Simulation summary

- TeSe2 (#5), substitutional Sb on the Te site, substituted fraction x = 1/8: r2SCAN+D3(BJ) lattice parameter a 7.463 Å, b-axis lattice constant 4.250 Å, unit cell dimension c 5.367 Å, mean dopant-site bond length (CN = 2) 2.685 Å, per-atom volume change ΔV/V_0 -2.289 %
- CoCu4Si2S7 (#5): r2SCAN (remark: not the ground state) lattice parameter a 11.56 Å, b-axis lattice constant 5.248 Å, unit cell dimension c 8.154 Å, ρ_calc 4.028 g/cm3, mean NN distance 2.189 Å, lattice angle β of the conventional cell 98.23 °
- La2Sr(10-11) surface (#164), thickness t = 18.6 Å: PBEsol N(E) within ~0.2 eV of E_F 1.588 states/eV per atom
- MoYN3 (#63), substitutional S on the N site (3-fold site), 16.7% S doping: r2SCAN lattice parameter a 3.399 Å, b-axis lattice constant 15.65 Å, unit cell dimension c 5.962 Å, mean dopant-site bond length (CN = 2) 2.379 Å, per-atom volume change ΔV/V_0 17.15 %
- Zn7HgSeTe7 (#6), neutral Te monovacancy (site 2 of 7), 32-atom supercell, referenced to the pure elements: PET-OMat-S (machine-learned potential) formation energy E_f 2.80 eV
- Bi3Sb3Se2Te7 (#8): evGW0@PBEsol calculated widest band gap in the vicinity of the Fermi level 0.654 eV, calculated energy gap between occupied and unoccupied states 0.654 eV
- B4P3As (P3m1), (11-20) surface, 4.8 Å film: r2SCAN E_vac − E_VBM 5.90 eV
- InPdSr (#62), substitutional Cd on the Pd site, substituted fraction x = 1/8: rev-vdW-DF2 (remark: doubtful: it includes the strain energy of another functional's geometry) substitution energy 0.82 eV
- AcCN2F(0 1 0) surface (#11), thickness t = 12.3 Å: HISS calculated lowest direct bandgap 5.012 eV
- Sr7H12Br2 (#174): HSE06 calculated widest band gap in the vicinity of the Fermi level 4.781 eV, calculated energy gap between occupied and unoccupied states 4.781 eV
- Bi2LaLi2Na (#12), neutral Bi monovacancy, simulation box of 24 atoms: r2SCAN total spin magnetic moment of the cell 0.989 μB, maximum spin magnetic moment on a single atom 0.135 μB
- Pb3O4 (Pbam), As substituting for Pb (site 1 of 2), 1 in 12: r2SCAN substitution energy -0.23 eV